AgGaTeSe in Pm; DFT-PBEsol; mean distance from the Te site to its first shell of neighbours: 2.847 Å
LaVTe4 in P2/m; PBE+D3(BJ); mean distance from the Te site to its first shell of neighbours: 2.775 Å
SrC2N2Te2 in C2/c, no. 15; DFT-PBEsol; mean distance from the Te site to its first shell of neighbours: 2.011 Å